DFT results

r2SCAN+rVV10 predicts that methoxo(methyl)bis(methylcyclopentadienyl)hafnium adsorbed on a full inhibitor layer of aniline (bound by aniline → C6H6N* + ½ H2; 2.7 per nm²), less one molecule per cell, on bare W(110) (1.48 nm² cell) has a shortest H–W distance between the molecule and the surface (H in the molecule, W in the surface) of 2.62 Å, a h(Hf) of the precursor above the uppermost heavy atom of the unperturbed layer of 2.7 Å and a total Bader charge of the adsorbed molecule of -0.05 e. transition-state theory on optB88-vdW//r2SCAN+rVV10 predicts that the reaction [C6H6N]* + HfCl4 → Cl* + [C6H6N]HfCl3 at a full inhibitor layer of aniline (bound by aniline + OH* → C6H6N* + H2O; 4.2 per nm²), less one molecule per cell, on amorphous HfO2 with 6.7 OH per nm² (1.19 nm² cell, gas at 10 Pa) (remark: not checked against measurements; from a constrained structure, not a true saddle; one patch of a glass that a learned potential made; the products lie above the transition state; with estimated vibrations) has a log10(net TOF / s⁻¹) at 150 °C, without competing reactions of 1.4, a log10(net TOF / s⁻¹) at 250 °C, without competing reactions of 1.0 and a log10(net TOF / s⁻¹) at 350 °C, without competing reactions of 0.7. r2SCAN+rVV10 gives the reaction N-H* + Ru(tmm)(CO)3 → N-Ru(CO)3(tmm·H)* (Ru(tmm)(CO)3 = tricarbonyl(trimethylenemethane)ruthenium) at a full inhibitor layer of 1,2-ethanedithiol (bound by ethanedithiol + NH2* → C2H5S2* + NH3; 3.4 per nm²), less one molecule per cell, on amorphous Si3N4 with 4.3 NH2 and 4.3 NH per nm² (1.16 nm² cell) (remark: not checked against measurements; from a constrained structure, not a true saddle; its edge-sharing tetrahedra may be unusually reactive; one patch of a glass that a learned potential made; the reference layer relaxed to a lower form; the slab has a lower form; the true top may be higher) an apparent barrier (transition state vs. separated reactants) of 0.56 eV and an ETS(inhibited) − ETS(uninhibited), each at its best site of 0.19 eV. rev-vdW-DF2//r2SCAN+rVV10 predicts that the reaction N-H* + RuCp2 → N-Ru(C5H5)* + CpH (RuCp2 = bis(cyclopentadienyl)ruthenium) on NH-covered TiN(111) with one group on every site that the next nitrogen layer would occupy (slab cell with a surface area of 0.93 nm²) (remark: r2SCAN+rVV10 missed its lab check on barriers) has a transition-state energy relative to the adsorbed state of 3.08 eV and an apparent barrier (transition state vs. separated reactants) of 2.54 eV. transition-state theory on r2SCAN+rVV10 gives TaCl5 adsorbed on a full inhibitor layer of (dimethylamino)trimethylsilane (bound by SiMe3(NMe2) → SiC5H14N* + ½ H2; 1.9 per nm²), less one molecule per cell, on bare Ru(0001) (1.57 nm² cell, gas at 10 Pa) (remark: not checked against measurements; with estimated vibrations) a log10(equilibrium coverage) of the molecularly adsorbed species at 400 °C, as a fraction of sites and with reactions neglected of 0.0. r2SCAN+rVV10 predicts that the reaction O-H* + HfCl4 → O-HfCl3* + HCl at a full inhibitor layer of phenylphosphonic acid (bound by PhPO3H2 + OH* → PC6H6O3* + H2O; 3.4 per nm²), less one molecule per cell, on a-SiO2 (4.1 OH/nm²) (slab cell with a surface area of 1.45 nm²) (remark: one patch of a glass that a learned potential made; the slab has a lower form) has a reacting H–Cl bond distance at the saddle point of 1.30 Å, a reacting Hf–O bond distance at the saddle point of 2.06 Å, a reacting O–H bond distance at the saddle point of 1.88 Å and a reacting Hf–Cl bond distance at the saddle point of 2.78 Å. optB88-vdW//r2SCAN+rVV10 predicts that the reaction Mo(CO)2(NO)* + H2 → Mo(CO)(NO)(H2)* + CO on amorphous WO3 with 4.1 OH per nm² (a model of tungsten's native oxide), carrying the product of O-H* + Mo(MeCp)(CO)2(NO) → O-Mo(CO)2(NO)* + MeCpH (slab cell with a surface area of 1.46 nm²) (remark: not checked against measurements; one patch of a glass that a learned potential made; the precursor's own reaction is doubtful) has a reaction energy from the separated reactants to the adsorbed products of 1.08 eV, a ΔE, separated reactants → separated products of 1.30 eV and a desorption energy of the gaseous by-product of 0.22 eV. optB88-vdW//r2SCAN+rVV10 gives the reaction [C2H5O]* + Ru(tmm)(CO)3 → [C2H5O]Ru(tmm)(CO)2* + CO (Ru(tmm)(CO)3 = tricarbonyl(trimethylenemethane)ruthenium) at a full inhibitor layer of ethanol (bound by EtOH → C2H5O* + ½ H2; 5.9 per nm²), less one molecule per cell, on bare Mo(110) (1.54 nm² cell) (remark: not checked against measurements; a lower path may exist; from a constrained structure, not a true saddle; the reference layer relaxed to a lower form; the top may be a constrained point on the way into the layer) an apparent barrier (transition state vs. separated reactants) of 0.58 eV. rev-vdW-DF2//r2SCAN+rVV10 gives the reaction TiBr4 → TiBr3* + Br* at a full inhibitor layer of aniline (bound by aniline → C6H6N* + ½ H2; 5.4 per nm²), less one molecule per cell, on clean (111) facet of Cu (slab cell with a surface area of 1.48 nm²) (remark: not checked against measurements; an inhibitor lifts off the surface, over an unknown barrier; from a constrained structure, not a true saddle; includes a rearrangement of the surface; the inhibitors move aside, over an unknown barrier; the top may be a constrained point on the way into the layer) an apparent barrier (transition state vs. separated reactants) of 0.43 eV and an ETS(inhibited) − ETS(uninhibited), each at its best site of 1.61 eV. transition-state theory on HSE06-D3(BJ)//r2SCAN+rVV10 gives H2 adsorbed on Cu2O(100) with 5.6 bridging OH per nm² (a model of copper's native oxide), carrying the product of O-H* + WCl5 → O-WCl4* + HCl (1.43 nm² cell, gas at 10 Pa) (remark: not checked against measurements) a log10(equilibrium coverage) of the molecularly adsorbed species at 250 °C, as a fraction of sites and with reactions neglected of -10.6. r2SCAN+rVV10 predicts that the reaction Si-H* + RuO4 → Si-(RuO4·H)* on Si(100)-(2×1), with one NH2 and one H on each dimer, and every NH2 on the same side of the row (1.18 nm² cell) (remark: this method missed its lab check on barriers; a lower path may exist) has an apparent barrier (transition state vs. separated reactants) of -0.57 eV.